Relaxed structures from a DFT study of SiH2I2 adsorbed on Si-terminated NbSi2(10-12) precovered with 5.2 I per nm²

They can include metastable forms and reference structures, such as a clean host or a free molecule. Learned potentials proposed many of the starting structures, and made any amorphous part.

A slab (H2I10Nb27Si61), relaxed in rev-vdW-DF2 with the first 45 atoms held:
100
Lattice="14.3393 0 0 -4.658 10.7008 0 0 0 27.5" pbc="T T F"
Si 10.837 1.617 6
Si 6.56 2.243 6.037
Si -0.275 5.184 6
Si 9.787 5.81 6.037
Si 2.952 8.751 6
Si -1.325 9.377 6.037
Si 13.782 0.504 6.487
Si 2.67 4.071 6.487
Si 5.897 7.638 6.487
Nb 8.364 0.541 6.881
Si 4.105 1.081 6.863
Nb 11.592 4.108 6.881
Si 7.332 4.648 6.863
Nb 0.479 7.674 6.881
Si 10.559 8.215 6.863
Nb 0.284 2.986 7.313
Nb 3.511 6.553 7.313
Nb 6.738 10.12 7.313
Nb 1.702 0.082 7.744
Nb 4.929 3.648 7.744
Nb 8.156 7.215 7.744
Si 9.119 3.031 7.763
Si -1.993 6.598 7.763
Si 1.234 10.165 7.763
Si 12.238 1.901 8.138
Si 1.126 5.468 8.138
Si 4.353 9.035 8.138
Si 6.803 2.023 8.588
Si 2.526 2.649 8.626
Si 10.03 5.59 8.588
Si 5.753 6.216 8.626
Si -1.082 9.157 8.588
Si 8.981 9.783 8.626
Si 9.748 0.911 9.076
Si -1.364 4.478 9.076
Si 1.863 8.045 9.076
Nb 4.331 0.947 9.47
Si 0.071 1.487 9.451
Nb 7.558 4.514 9.47
Si 3.298 5.054 9.451
Nb 10.785 8.081 9.47
Si 6.525 8.621 9.451
Nb 10.589 3.393 9.901
Nb -0.523 6.96 9.901
Nb 2.704 10.526 9.901
Nb 12.007 0.495 10.281
Si 5.093 3.434 10.326
Nb 0.902 4.073 10.291
Si 8.324 7.001 10.322
Nb 4.127 7.636 10.285
Si -2.788 10.566 10.323
Si 8.221 2.297 10.706
Si 11.454 5.859 10.709
Si 0.339 9.434 10.702
Si 12.836 3.065 11.13
Si 1.723 6.632 11.148
Si 4.95 10.199 11.145
Si 2.685 2.414 11.243
Si 5.916 5.976 11.236
Si 9.146 9.547 11.237
Si 5.738 1.312 11.748
Si 8.958 4.878 11.74
Si -2.146 8.448 11.742
Nb 0.276 1.385 11.998
Nb 3.508 4.96 11.992
Nb 6.732 8.523 11.993
Si 10.483 1.861 12.178
Si -0.619 5.424 12.19
Si 2.59 8.988 12.178
Nb 3.353 0.209 12.436
Nb 6.578 3.775 12.438
Nb 9.807 7.343 12.433
Nb 8.007 0.812 12.843
Nb 0.124 7.956 12.835
Si 12.238 0.293 12.904
Si 1.18 3.917 12.922
Nb 11.214 4.395 12.866
Si 4.395 7.491 12.901
Si 4.21 2.757 13.111
Si 7.444 6.326 13.106
Si -3.658 9.888 13.105
Si 13.045 2.739 13.55
Si 8.906 3.111 13.515
Si -2.192 6.696 13.509
Si 1.027 10.256 13.512
Si 2.159 6.511 13.727
Si 5.281 9.954 13.73
I 3.142 1.511 15.139
I 6.373 5.092 15.105
I 9.632 8.628 15.112
I 6.927 0.464 15.562
I 10.111 4.089 15.579
I -0.936 7.628 15.551
H -0.028 4.352 15.775
I 2.678 6.12 16.217
I 5.751 9.327 16.171
I 13.167 1.486 16.679
Si 0.001 3.637 17.077
H 1.356 3.312 17.585
I -1.198 4.956 18.764

A slab (H2I10Nb27Si61), relaxed in rev-vdW-DF2 with the first 45 atoms held:
100
Lattice="14.3393 0 0 -4.658 10.7008 0 0 0 27.5" pbc="T T F"
Si 10.837 1.617 6
Si 6.56 2.243 6.037
Si -0.275 5.184 6
Si 9.787 5.81 6.037
Si 2.952 8.751 6
Si -1.325 9.377 6.037
Si 13.782 0.504 6.487
Si 2.67 4.071 6.487
Si 5.897 7.638 6.487
Nb 8.364 0.541 6.881
Si 4.105 1.081 6.863
Nb 11.592 4.108 6.881
Si 7.332 4.648 6.863
Nb 0.479 7.674 6.881
Si 10.559 8.215 6.863
Nb 0.284 2.986 7.313
Nb 3.511 6.553 7.313
Nb 6.738 10.12 7.313
Nb 1.702 0.082 7.744
Nb 4.929 3.648 7.744
Nb 8.156 7.215 7.744
Si 9.119 3.031 7.763
Si -1.993 6.598 7.763
Si 1.234 10.165 7.763
Si 12.238 1.901 8.138
Si 1.126 5.468 8.138
Si 4.353 9.035 8.138
Si 6.803 2.023 8.588
Si 2.526 2.649 8.626
Si 10.03 5.59 8.588
Si 5.753 6.216 8.626
Si -1.082 9.157 8.588
Si 8.981 9.783 8.626
Si 9.748 0.911 9.076
Si -1.364 4.478 9.076
Si 1.863 8.045 9.076
Nb 4.331 0.947 9.47
Si 0.071 1.487 9.451
Nb 7.558 4.514 9.47
Si 3.298 5.054 9.451
Nb 10.785 8.081 9.47
Si 6.525 8.621 9.451
Nb 10.589 3.393 9.901
Nb -0.523 6.96 9.901
Nb 2.704 10.526 9.901
Nb 12.016 0.506 10.287
Si 5.094 3.433 10.322
Nb 0.899 4.069 10.284
Si 8.323 7.001 10.324
Nb 4.123 7.63 10.287
Si -2.792 10.566 10.324
Si 8.224 2.296 10.703
Si 11.451 5.865 10.704
Si 0.339 9.43 10.709
Si 12.84 3.071 11.146
Si 1.727 6.641 11.149
Si 4.942 10.178 11.122
Si 2.69 2.411 11.235
Si 5.913 5.981 11.241
Si 9.139 9.54 11.234
Si 5.725 1.314 11.737
Si 8.965 4.88 11.743
Si -2.147 8.442 11.75
Nb 0.276 1.388 11.994
Nb 3.502 4.952 11.99
Nb 6.731 8.52 12
Si 10.489 1.863 12.182
Si -0.636 5.425 12.176
Si 2.602 8.998 12.189
Nb 3.347 0.207 12.437
Nb 6.577 3.776 12.436
Nb 9.809 7.339 12.436
Nb 11.235 4.384 12.841
Nb 0.12 7.946 12.849
Si 12.303 0.38 12.91
Nb 7.988 0.836 12.852
Si 1.156 3.912 12.898
Si 4.369 7.449 12.922
Si 4.213 2.758 13.109
Si 7.45 6.322 13.105
Si -3.674 9.886 13.105
Si 8.916 3.133 13.509
Si -2.2 6.685 13.518
Si 5.354 10.117 13.548
Si 1.02 10.248 13.509
Si -1.1 2.906 13.733
Si 2.034 6.349 13.725
I 3.137 1.515 15.101
I 6.395 5.07 15.124
I 9.597 8.642 15.121
I 6.889 0.566 15.555
I 10.166 4.032 15.564
I -0.961 7.61 15.568
H 3.785 8.361 15.722
I 2.397 5.532 16.149
I -0.66 2.281 16.182
I 6.126 10.291 16.763
Si 4.495 8.425 17.025
H 5.287 7.212 17.347
I 2.949 8.875 18.874

A slab (H2I10Nb27Si61), relaxed in rev-vdW-DF2 with the first 45 atoms held:
100
Lattice="14.3393 0 0 -4.658 10.7008 0 0 0 27.5" pbc="T T F"
Si 10.837 1.617 6
Si 6.56 2.243 6.037
Si -0.275 5.184 6
Si 9.787 5.81 6.037
Si 2.952 8.751 6
Si -1.325 9.377 6.037
Si 13.782 0.504 6.487
Si 2.67 4.071 6.487
Si 5.897 7.638 6.487
Nb 8.364 0.541 6.881
Si 4.105 1.081 6.863
Nb 11.592 4.108 6.881
Si 7.332 4.648 6.863
Nb 0.479 7.674 6.881
Si 10.559 8.215 6.863
Nb 0.284 2.986 7.313
Nb 3.511 6.553 7.313
Nb 6.738 10.12 7.313
Nb 1.702 0.082 7.744
Nb 4.929 3.648 7.744
Nb 8.156 7.215 7.744
Si 9.119 3.031 7.763
Si -1.993 6.598 7.763
Si 1.234 10.165 7.763
Si 12.238 1.901 8.138
Si 1.126 5.468 8.138
Si 4.353 9.035 8.138
Si 6.803 2.023 8.588
Si 2.526 2.649 8.626
Si 10.03 5.59 8.588
Si 5.753 6.216 8.626
Si -1.082 9.157 8.588
Si 8.981 9.783 8.626
Si 9.748 0.911 9.076
Si -1.364 4.478 9.076
Si 1.863 8.045 9.076
Nb 4.331 0.947 9.47
Si 0.071 1.487 9.451
Nb 7.558 4.514 9.47
Si 3.298 5.054 9.451
Nb 10.785 8.081 9.47
Si 6.525 8.621 9.451
Nb 10.589 3.393 9.901
Nb -0.523 6.96 9.901
Nb 2.704 10.526 9.901
Nb 12.011 0.502 10.284
Si 5.096 3.435 10.324
Nb 0.896 4.063 10.287
Si 8.32 6.999 10.324
Nb 4.131 7.64 10.288
Si -2.791 10.567 10.322
Si 8.224 2.298 10.705
Si 11.451 5.863 10.709
Si 0.338 9.429 10.703
Si 12.839 3.074 11.15
Si 1.715 6.611 11.122
Si 4.955 10.206 11.146
Si 2.686 2.414 11.242
Si 5.912 5.973 11.234
Si 9.144 9.544 11.235
Si 5.738 1.313 11.743
Si 8.966 4.875 11.749
Si -2.16 8.448 11.737
Nb 0.274 1.384 11.99
Nb 3.503 4.952 12
Nb 6.729 8.522 11.994
Si 10.476 1.859 12.176
Si -0.626 5.431 12.189
Si 2.602 8.997 12.18
Nb 3.35 0.209 12.436
Nb 6.582 3.772 12.436
Nb 9.801 7.341 12.437
Nb 8.008 0.816 12.841
Nb 11.232 4.379 12.849
Si 12.268 0.347 12.899
Si 1.142 3.883 12.923
Si 4.417 7.517 12.911
Nb 0.103 7.97 12.853
Si 4.223 2.755 13.105
Si 7.439 6.319 13.105
Si -3.672 9.892 13.11
Si 8.912 3.118 13.518
Si 2.128 6.553 13.547
Si -2.207 6.681 13.509
Si 1.031 10.266 13.509
Si -1.19 2.786 13.723
Si 5.357 10.044 13.733
I 3.168 1.504 15.125
I 6.369 5.077 15.12
I 9.591 8.65 15.102
I 6.939 0.464 15.564
I 10.15 4.042 15.568
I -0.997 7.701 15.555
H 0.551 4.811 15.717
I -0.824 1.971 16.147
I 5.797 9.419 16.182
I 2.9 6.723 16.762
Si 1.265 4.86 17.02
H 2.056 3.643 17.326
I -0.265 5.303 18.882

A slab (H2I10Nb27Si61), relaxed in rev-vdW-DF2 with the first 45 atoms held:
100
Lattice="14.3393 0 0 -4.658 10.7008 0 0 0 27.5" pbc="T T F"
Si 10.837 1.617 6
Si 6.56 2.243 6.037
Si -0.275 5.184 6
Si 9.787 5.81 6.037
Si 2.952 8.751 6
Si -1.325 9.377 6.037
Si 13.782 0.504 6.487
Si 2.67 4.071 6.487
Si 5.897 7.638 6.487
Nb 8.364 0.541 6.881
Si 4.105 1.081 6.863
Nb 11.592 4.108 6.881
Si 7.332 4.648 6.863
Nb 0.479 7.674 6.881
Si 10.559 8.215 6.863
Nb 0.284 2.986 7.313
Nb 3.511 6.553 7.313
Nb 6.738 10.12 7.313
Nb 1.702 0.082 7.744
Nb 4.929 3.648 7.744
Nb 8.156 7.215 7.744
Si 9.119 3.031 7.763
Si -1.993 6.598 7.763
Si 1.234 10.165 7.763
Si 12.238 1.901 8.138
Si 1.126 5.468 8.138
Si 4.353 9.035 8.138
Si 6.803 2.023 8.588
Si 2.526 2.649 8.626
Si 10.03 5.59 8.588
Si 5.753 6.216 8.626
Si -1.082 9.157 8.588
Si 8.981 9.783 8.626
Si 9.748 0.911 9.076
Si -1.364 4.478 9.076
Si 1.863 8.045 9.076
Nb 4.331 0.947 9.47
Si 0.071 1.487 9.451
Nb 7.558 4.514 9.47
Si 3.298 5.054 9.451
Nb 10.785 8.081 9.47
Si 6.525 8.621 9.451
Nb 10.589 3.393 9.901
Nb -0.523 6.96 9.901
Nb 2.704 10.526 9.901
Nb 12.007 0.495 10.281
Si 5.093 3.434 10.326
Nb 0.902 4.073 10.291
Si 8.324 7.001 10.322
Nb 4.127 7.636 10.285
Si -2.787 10.566 10.323
Si 8.221 2.297 10.706
Si 11.454 5.859 10.709
Si 0.339 9.434 10.702
Si 12.836 3.065 11.13
Si 1.723 6.632 11.148
Si 4.951 10.199 11.145
Si 2.685 2.415 11.243
Si 5.916 5.976 11.236
Si 9.146 9.547 11.237
Si 5.738 1.312 11.748
Si 8.958 4.878 11.741
Si -2.147 8.448 11.743
Nb 0.277 1.385 11.998
Nb 3.508 4.96 11.992
Nb 6.732 8.523 11.993
Si 10.483 1.861 12.178
Si -0.619 5.424 12.189
Si 2.59 8.987 12.178
Nb 3.354 0.209 12.436
Nb 6.579 3.774 12.438
Nb 9.807 7.343 12.433
Nb 8.008 0.812 12.843
Nb 0.124 7.955 12.834
Si 12.239 0.293 12.904
Si 1.179 3.918 12.923
Nb 11.215 4.395 12.867
Si 4.395 7.491 12.901
Si 4.211 2.757 13.11
Si 7.445 6.326 13.107
Si -3.658 9.888 13.105
Si 13.043 2.736 13.549
Si 8.906 3.111 13.516
Si -2.192 6.696 13.509
Si 1.027 10.256 13.512
Si 2.16 6.512 13.727
Si 5.282 9.955 13.731
I 3.143 1.512 15.139
I 6.374 5.092 15.106
I 9.632 8.627 15.112
I 6.927 0.463 15.562
I 10.113 4.087 15.579
I -0.936 7.627 15.55
H -0.009 4.356 15.763
I 2.68 6.13 16.219
I 5.755 9.334 16.173
I 13.184 1.493 16.674
Si 0.02 3.645 17.069
H 1.375 3.321 17.578
I -1.182 4.964 18.753

A slab (H2I10Nb27Si61), relaxed in rev-vdW-DF2 with the first 45 atoms held:
100
Lattice="14.3393 0 0 -4.658 10.7008 0 0 0 27.5" pbc="T T F"
Si 10.837 1.617 6
Si 6.56 2.243 6.037
Si -0.275 5.184 6
Si 9.787 5.81 6.037
Si 2.952 8.751 6
Si -1.325 9.377 6.037
Si 13.782 0.504 6.487
Si 2.67 4.071 6.487
Si 5.897 7.638 6.487
Nb 8.364 0.541 6.881
Si 4.105 1.081 6.863
Nb 11.592 4.108 6.881
Si 7.332 4.648 6.863
Nb 0.479 7.674 6.881
Si 10.559 8.215 6.863
Nb 0.284 2.986 7.313
Nb 3.511 6.553 7.313
Nb 6.738 10.12 7.313
Nb 1.702 0.082 7.744
Nb 4.929 3.648 7.744
Nb 8.156 7.215 7.744
Si 9.119 3.031 7.763
Si -1.993 6.598 7.763
Si 1.234 10.165 7.763
Si 12.238 1.901 8.138
Si 1.126 5.468 8.138
Si 4.353 9.035 8.138
Si 6.803 2.023 8.588
Si 2.526 2.649 8.626
Si 10.03 5.59 8.588
Si 5.753 6.216 8.626
Si -1.082 9.157 8.588
Si 8.981 9.783 8.626
Si 9.748 0.911 9.076
Si -1.364 4.478 9.076
Si 1.863 8.045 9.076
Nb 4.331 0.947 9.47
Si 0.071 1.487 9.451
Nb 7.558 4.514 9.47
Si 3.298 5.054 9.451
Nb 10.785 8.081 9.47
Si 6.525 8.621 9.451
Nb 10.589 3.393 9.901
Nb -0.523 6.96 9.901
Nb 2.704 10.526 9.901
Nb 12.012 0.503 10.289
Si 5.098 3.432 10.322
Nb 0.896 4.061 10.282
Si 8.32 7 10.324
Nb 4.13 7.64 10.285
Si -2.79 10.569 10.323
Si 8.224 2.299 10.704
Si 11.448 5.863 10.705
Si 0.341 9.426 10.708
Si 12.837 3.069 11.148
Si 1.718 6.613 11.117
Si 4.954 10.206 11.149
Si 2.689 2.412 11.24
Si 5.913 5.976 11.237
Si 9.142 9.547 11.24
Si 5.738 1.311 11.745
Si 8.961 4.878 11.75
Si -2.159 8.445 11.74
Nb 0.277 1.389 11.993
Nb 3.506 4.948 11.999
Nb 6.73 8.522 11.993
Si 10.472 1.859 12.173
Si -0.63 5.43 12.186
Si 2.606 8.996 12.186
Nb 3.351 0.208 12.438
Nb 6.581 3.772 12.434
Nb 9.8 7.342 12.439
Nb 8.007 0.817 12.839
Nb 11.232 4.378 12.841
Si 12.271 0.369 12.914
Si 1.143 3.888 12.912
Si 4.415 7.502 12.907
Nb 0.099 7.967 12.868
Si 4.229 2.751 13.107
Si 7.438 6.319 13.11
Si -3.67 9.894 13.111
Si 8.912 3.117 13.515
Si 2.07 6.476 13.517
Si -2.214 6.676 13.514
Si 1.031 10.265 13.518
Si -1.128 2.869 13.737
Si 5.364 10.043 13.736
I 3.171 1.505 15.114
I 6.386 5.075 15.126
I 9.587 8.667 15.107
I 6.942 0.478 15.562
I 10.161 4.017 15.562
I -1.012 7.628 15.579
H 3.491 6.54 15.986
I -0.647 2.304 16.186
I 5.759 9.367 16.173
H 1.401 5.29 16.453
Si 2.598 5.963 17.03
I 3.89 4.276 18.271
I 1.867 7.795 18.489
